We ran r2SCAN+rVV10 on Na2HfGeO5 (P4/nmm) and found that its bulk modulus is 91 GPa.
We ran r²SCAN on Ba2As7I (111) (P213) (remark: may be polar) and found that its surface energy is 0.32 J/m2.
When NaNb2O4 (100) (Pnnm) is calculated with r²SCAN, the surface energy is 0.53 J/m2.
We ran r2SCAN+U on NiTe2O5 (C2/c) and found that its shear modulus is 23 GPa and its Young's modulus is 58 GPa.
When Ca2C3H3IBr3 (P-3) is calculated with r²SCAN, the density is 3.08 g/cm³, the energy above competing phases is 29 meV/atom and the cohesive energy is 4.42 eV/atom.
We ran r2SCAN+rVV10 on the (01-12) surface of Rh2O3 (R-3c) and found that its surface energy is 1.87 J/m2.
When ThSnN (P4/nmm) is calculated with r²SCAN, the calculated band gap is 0.00 eV.
We ran r2SCAN+rVV10 on the neutral Ag vacancy in Ag4PbMg2SnS8 (P-4) (silver chemical potential at its upper limit) and found that its formation energy is 1.16 eV.
When CeThN2 (R-3m) is calculated with r²SCAN, the bulk modulus is 144 GPa.
When HgTiTeO6 (0001) (P312) is calculated with band alignment in G0W0 (on r2SCAN's bands), the ionisation energy by G0W0 at the most stable face is 8.16 eV and the electron affinity by G0W0 is 5.11 eV.
We ran r²SCAN on Be3Ta2N4 (P63/mmc) and found that its magnetic moment is 0.00 μB/atom.
We ran r²SCAN on the (100) surface of CaZrSb2 (Fd-3m) and found that its work function is 4.19 eV.
We ran r2SCAN+rVV10 on Cu2SiTe2Se (Cmc21) and found that its density is 5.69 g/cm³, its energy above competing phases is 63 meV/atom and its cohesive energy is 3.61 eV/atom.
We ran r2SCAN+U on Sc2WO6 (Pbcn) and found that its density is 5.91 g/cm³.
When TiCd2 (I4/mmm) (no spin) is calculated with r2SCAN+rVV10, the density is 8.01 g/cm³, the cohesive energy is 2.55 eV/atom and the states at Fermi level is 0.788 per eV per atom.
We ran HSE on Ag3TaO4 (C2/c) and found that its calculated band gap is 2.72 eV.
When In4SeS4 (Cm) is calculated with r2SCAN+rVV10, the formation energy is -0.70 eV/atom.
We ran r2SCAN+U on Pb2TiO4 (P42/mbc) and found that its magnetic moment is 0.00 μB/atom.
We ran r²SCAN on Y2AlCr2F15 (R-3c) and found that its density is 3.57 g/cm³, its energy above competing phases is 39 meV/atom and its cohesive energy is 5.37 eV/atom.
When CdZn2Sn3N6 (I-42d) is calculated with r2SCAN+rVV10, the bulk modulus is 148 GPa.
We ran r2SCAN+D4 on Bi2Ge3Se6 (P21/m) and found that its elongation of the equilibrium shape is 1.01, its flatness of the equilibrium shape is 1.18, its share of the equilibrium shape on its main form of face is 23 %, its mean surface energy of the equilibrium shape is 0.33 J/m², its formation energy of a 5 nm particle is -0.209 eV per atom and its sphericity of the equilibrium shape is 0.91.
When Ba8Zr3Ta4O24 (P-3m1) is calculated with r²SCAN, the formation energy is -3.43 eV/atom.
We ran r2SCAN+rVV10 on CsTa4Ru7Ge2As4 (I-4m2) and found that its density is 9.93 g/cm³, its energy above competing phases is 116 meV/atom, its cohesive energy is 6.00 eV/atom and its states at Fermi level is 0.51 per eV per atom.
When Ta7B2C6 (P-3m1) is calculated with revTPSS, the formation energy is -0.71 eV/atom.